DFT results

Q: What does CCSD(T)//ωB97X-D3(BJ) give for the gas-phase insertion MoO2I2 + SiF2 → MoO2(SiF2I)I (remark: the same calculation in ωB97M-V missed its lab check on transition metals' reaction enthalpies; a species has a lower, rearranged form)?
A: The enthalpy of reaction at 298 K is -81.5 kJ mol⁻¹.

Task: estimate the r2SCAN on HSE06 geometries result for a platinum interstitial (Pt_i) in quartz (silica) in P3221 (charge +1, spin 1/2, about C2 symmetry, nucleus: Si with 4 O at 1.59 to 1.68 Å, 2.92 Å from the atom with the most spin, mean of 2 alike) (remark: the isotropic part lacks core polarization).
Answer: isotropic HFCC of ²⁹Si 1.42 MHz and A_dip(²⁹Si) (A∥ = A_iso + 2A_dip) -0.43 MHz

Q: What does rev-vdW-DF2//r2SCAN+rVV10 give for the reaction Cl* + H* → HCl(g) (recombinative desorption) at neighbouring atoms of two dimers in one row (Si-Cl and Si-H) on H-passivated Si(001)-2×1, except at the reaction site, with a single subsurface Ge atom just below that site (surface cell area 2.36 nm²) (remark: r2SCAN+rVV10 missed its lab check on barriers; the products lie above the transition state)?
A: The reaction barrier is 2.76 eV and the overall kinetic barrier for reaction and desorption (largest cumulative climb between any state and a later one) is 3.11 eV.

Q: What does LAK give for a stack of amorphous Al2O3 between TaN(001) electrodes (interface 1) (remark: one small model of the interface; the same calculation in HSE06 failed its lab check)?
A: The E_CBM(oxide) − E_F is 0.37 eV.

Task: estimate the HSE06 on r2SCAN geometries result for a Ga atom (with a share of the trapped electrons; neighbours O at 1.84, 1.88 and 2.00 Å; nearest metal Zn at 2.49 Å; 2.49 Å from the defect) at interstitial H (charge -1; as a hydroxyl; nearest metals Ga at 2.5 Å, Ga at 2.5 Å, Zn at 2.6 Å, Zn at 2.7 Å and Ga at 3.1 Å) in amorphous Ga-Zn oxide (Ga:Zn = 2:1) (remark: such values missed their lab check; a learned potential made the glass; metals trap two of the electrons, and in HSE06 such forms are almost never as stable as charge +1; includes a lasting rearrangement of the glass).
Answer: ⁷¹Ga quadrupolar coupling constant C_Q 23.9 MHz and electric field gradient asymmetry parameter 0.36

Q: What does HSE06 give for interstitial Cu in monoclinic HfO2 in P21/c (charge +2, spin 1/2, about Ci symmetry, nucleus: O with 1 Cu at 1.90 Å and 3 Hf at 2.14 to 2.20 Å, 1.9 Å from the atom with the most spin, mean of 2 alike)?
A: The smallest-magnitude principal value of the ¹⁷O hyperfine tensor is -15.8 MHz, the oxygen-17 hyperfine interaction tensor eigenvalue with the middle absolute value is -15.9 MHz, the oxygen-17 hyperfine interaction tensor eigenvalue farthest from zero is -65.6 MHz and the A_iso^core(¹⁷O) is 13.2 MHz.

Task: estimate the HSE06+rVV10 on r2SCAN+rVV10 geometries result for one Sn atom on freestanding single-layer h-BN with an isolated B monovacancy (remark: not checked against measurements; the path didn't fully converge; leaving the opening costs more).
Answer: activation energy for penetration of the sheet from the site where it lands 3.74 eV

Q: What does r²SCAN give for an In atom (bonded to 6 O; 2.76 Å from the defect) at interstitial H (charge -1; as a hydroxyl; nearest metals Ga at 2.4 Å, In at 2.5 Å, In at 2.6 Å, In at 2.8 Å and Ga at 3.0 Å) in amorphous InGaZnO4 with a low mass density of 4.75 g cm⁻³ (remark: such values missed their lab check, which had only other elements; a learned potential made the glass; it may ionize in a larger cell; metals trap two of the electrons, and in HSE06 such forms are almost never as stable as charge +1)?
A: The ¹¹⁵In C_Q is 224 MHz and the electric field gradient asymmetry parameter is 0.32.